Computed values

Janus PtSSe by PBE+D3(BJ) => mean atomic volume 18.4 Å^3/atom
cubic Zn4SO3 (P-43m, cubic) by BLYP (remark: doubtful: the differences between the cells may be largely numerical noise or rounding) => bulk modulus K 89 GPa
HfSiO4 (Cmmm) by HSE06+D3(BJ)-ATM => calculated maximum gap around the Fermi energy 3.540 eV, calculated gap between the highest occupied and lowest unoccupied levels 3.540 eV [observed: HfSiO4 (amorphous): band gap = 6.0 eV]
trigonal Al3As2Sb(11-20) surface (P3m1, trigonal), thickness t = 10.3 Å by PBE => surface energy γ 0.58 J/m²
CsCl-type nickel monoaluminide(110) surface, thickness t = 22.3 Å by PBEsol => calculated band gap Eg 0.00 eV [observed: bulk NiAl (CsCl structure, Pm-3m): band gap = 0 eV (metallic, no gap)]
rhombohedral dibarium nitride (R-3m, rhombohedral) by PET-MAD-S 1.6 (machine-learned potential) => heat of formation -0.62 eV/atom
monoclinic BiSbSeTe2 (Cm, monoclinic), H_i⁰, relative to the pure elements, supercell of 30 atoms by LDA (remark: doubtful: it includes the strain energy of another functional's geometry) => E_f 0.87 eV
orthorhombic YSc2In2N5 (Imm2, orthorhombic), O_N (site 1 of 5), site fraction 1/15 by r²SCAN+D3(BJ)-ATM (remark: doubtful: it includes the strain energy of another functional's geometry) => substitution energy E_sub -2.30 eV
monoclinic WMoTe4 (Cm, monoclinic), free-standing 2D crystal, 2-layer by HSE06@PBE (remark: doubtful) => E_vac − E_VBM 4.82 eV
ScSbSeTe2, free-standing 2D crystal by HSE06 => E_vac − E_VBM 5.43 eV
CrSn2 (P6222) by PET-OMat-S (machine-learned potential) => lowest Γ-point phonon frequency excluding acoustic modes (imaginary reported as negative) 31.42 cm⁻¹
rhombohedral Au2CuSn3(11-20) surface (R-3c, rhombohedral), thickness t = 7.4 Å by PBEsol => surface energy γ 0.80 J/m²
rhombohedral Al8BC5 (R-3m, rhombohedral), C_Al⁰ (site 3 of 4), 42-site supercell by PBEsol (remark: doubtful) => density of states N(E) averaged over approximately EF ± 0.4 eV 0.113 states/eV per atom
rhombohedral CrAl3O6 (R3, rhombohedral), V_Al⁰ (site 3 of 3), 40-site supercell by PBE+U => total magnetization of the cell 9 Bohr magnetons, largest on-site spin moment 2.846 Bohr magnetons
cubic germanium(IV) nitride (I-43d, cubic), V_N⁰, 28-site supercell by PBEsol+D3 => total magnetization of the cell 0.925 Bohr magnetons, largest on-site spin moment 0.148 Bohr magnetons
tetragonal GeSn2N4 (I-42d, tetragonal) by LDA => CBM effective mass 0.15 m_0